Simulation summary

bare Ni(111) substrate, ordered monolayer of the alkyne C20H38 (R-C≡CH → RCC* + ½ H2, R = octadecyl), 3.85 molecules/nm², 1 per cell by BEEF-vdW on rev-vdW-DF2 geometries (remark: not checked against measurements) → average reaction energy per adsorbate (uncoated surface and gas as reference, negative = favourable) -2.52 eV, work function of the unfunctionalized surface 5.28 eV
bare Rh(111), ordered monolayer of the alcohol C18H38O (R-OH → RO* + ½ H2, R = octadecyl), 5.36 molecules per nm², 1 per cell by rev-vdW-DF2 (remark: not checked against measurements) → average reaction energy per adsorbate (uncoated surface and gas as reference, negative = favourable) -1.62 eV, area-normalised energy of reaction between the uncoated substrate and the vapour (negative when exothermic) -8.7 eV/nm², work function of the unfunctionalized surface 5.46 eV
bare monoclinic ZrO2(-111), ordered monolayer of the amine C10H6F17N (R-NH2 → RNH2*, R = 1H,1H,2H,2H-perfluorodecyl), 2.25 molecules per nm², 1 per cell by rev-vdW-DF2 (remark: not checked against measurements) → average reaction energy per adsorbate (uncoated surface and gas as reference, negative = favourable) -1.99 eV, area-normalised energy of reaction between the uncoated substrate and the vapour (negative when exothermic) -4.5 eV/nm²
bare GaN(10-10), ordered monolayer of the carboxylic acid C13H23F3O2 (R-COOH → RCOO* + H*, R = 12,12,12-trifluorododecyl, H* on a surface anion), 3.04 molecules per nm², 1 per cell by r²SCAN+rVV10 on rev-vdW-DF2 geometries (remark: not checked against measurements) → average reaction energy per adsorbate (uncoated surface and gas as reference, negative = favourable) -4.67 eV